First-principles data

| crystal | system | theory | remark | optical charge-transition level from charge +2 to +1, relative to the 4H-SiC VBM [eV] | reorganisation energy released in charge state +1 after vertical charge transition from +2 [eV] | configuration coordinate displacement ΔQ for the +2/+1 transition [amu^½ Å] |
|---|---|---|---|---|---|---|
| O vacancy near the interface of nitrided SiO2 on 4H-SiC(11-20) | 2.0 Å from interface 1 in a-SiO₂, coordinated by 2 Si | DFT-HSE06 | one site in one model; a metastable level; this method missed its lab check | 2.89 | 2.30 | 3.1 |